First-principles data

formula  space group  system  theory  result
Co2B  I4/mcm  Ta substituting for Co, 1 in 16  GGA-PBEsol  DOS within ~0.4 eV of EF 0.972 states/eV per atom; spin polarization near EF -39.42 %; total spin magnetic moment of the cell 10.99 μB; largest local spin magnetic moment μ_spin 1.359 μB
La2IrGe3  P6/mmm  -  r²SCAN+SOC  DOS within ~0.4 eV of EF 0.411 states/eV per atom